Computed values

## high-temperature BaSiO₃, -1.2% biaxial strain in the (100) plane
PBEsol results
strain energy E_s: 1.814 meV per atom
average in-plane stress (σ_xx + σ_yy)/2 (tensile > 0): -1.323 GPa

## tetragonal Ta₄RhFe₃ (#123)
PET-OMat-S (machine-learned potential) results
bulk modulus: 211 GPa

## Pd9Pb2Ge (P-3m1), on the lattice of Pd9SnPb2
LDA results
density of states N(E) averaged over approximately E_F ± 0.4 eV: 0.475 states/eV per atom

## orthorhombic K₄Au₂PBi (#38)
r2SCAN results
m_e*: 0.38 m_e